Lu3O4S3Y (Amm2) was studied in DFT-r2SCAN, where its average distance from Lu to its 4 nearest neighbors equals 2.217 Å.